Calculated properties

| Crystal | Space group | Functional | Bulk modulus K [GPa] |
|---|---|---|---|
| Ta6Nb5 | C2/m | DFT (PBEsol) | 196 |
| VMoSi | P-62m | MACE-MPA-0 (machine-learned potential) | 193 |
| Ti8Co5Ir3 | I4/mmm | PET-OMat-S (machine-learned potential) | 174 |
| CdHg5S3Se3 | Cm | Stillinger-Weber (force field) | 59 |
| GaBiO4 | Cmmm | DFT (PBEsol) | 168 |
| FeCo2NiPd | P-1 | EAM (force field) | 160 |
| Cu3AsTe4 | Pmn2_1 | DFT (PBEsol) | 60 |
| Ge6Si5C | Cm | PET-OMat-S (machine-learned potential) | 78 |